Computed values

Within r²SCAN, neutral C at an interstitial site in OSc3 [P63/mcm] (24-atom cell, Sc-rich) is found to have an E_f of -1.55 eV.
Within r2SCAN+SOC, Sb at the Ta position in CoTa2 [I4/mcm] (1 in 16) (remark: doubtful: it includes the strain energy of another functional's geometry) is found to have a ΔE_sub of 0.67 eV.
The (10-10) surface of Cu2Al [P-3m1] (14.2 Å film) was studied in r²SCAN (remark: doubtful: the cells may differ in a second way, such as a distortion that only some of them made, so their differences needn't come from the stated change), where its work function equals 4.36 eV.
Ag3InZn3 [P63/m] was studied in MACE-MPA-0 (machine-learned potential) (remark: without LO-TO splitting), where its highest-frequency Γ mode without LO–TO splitting equals 153 cm^-1.
Within GGA-PBEsol, a neutral As antisite on the Co site in AsCo2Sc5 [Fmmm] (32-atom cell, from the pure elements) is found to have an E_f of -2.46 eV.
Within r²SCAN, the (001) surface of Hf2Ir [I4/mmm] (10.4 Å film) is found to have an electronic density of states near the Fermi level (within about 0.2 eV) of 0.815 states/eV per atom.
A (11-20) slab of MgPbSe2 [R3m] (12.0 Å film) was studied in GGA-PBEsol, where its conduction band minimum below the vacuum level equals 3.25 eV.
IRb4Sn2Te9 [P1] (far pair) was studied in r²SCAN, where its d_min(I–I) equals 4.312 Å.